Task: estimate the r2SCAN meta-GGA result for interstitial O in amorphous In-Ga oxide (In:Ga = 1:5) (at a site where it rests at charge 0 as a peroxide ion, with O bonded to Ga at 1.95 Å, Ga at 1.98 Å, and O bonded to Ga at 1.92 Å, In at 2.58 Å, Fermi level at the conduction band minimum, against ½O2) (remark: a learned potential made the glass; not checked against measurements, and a related check on crystals missed; a single hole may be bound too weakly; one site in one model).
Answer: formation energy in charge state -1 -0.29 eV

Q: What does r²SCAN+rVV10 give for an unsupported (001) nanosheet comprising 6 cationic layers of orthorhombic Pca21-HfO2 (polar direction [001], 1×2 periodicity, OH⁻/H⁺ adsorbed on the positive/negative surface, 3 of each ion per 52 Å² cell) (remark: not checked against measurements)?
A: The relative change in interlayer spacing from the bulk value for cation layers 1 and 2 (layer 1 at the positive face of the polarisation) is 0.2 %, the relative change in interlayer spacing from the bulk value for cation layers 2 and 3 (layer 1 at the positive face of the polarisation) is 0.5 %, the relative change in interlayer spacing from the bulk value for cation layers 3 and 4 (layer 1 at the positive face of the polarisation) is 0.3 %, the relative change in interlayer spacing from the bulk value for cation layers 4 and 5 (layer 1 at the positive face of the polarisation) is 0.7 % and the relative change in interlayer spacing from the bulk value for cation layers 5 and 6 (layer 1 at the positive face of the polarisation) is 0.1 %.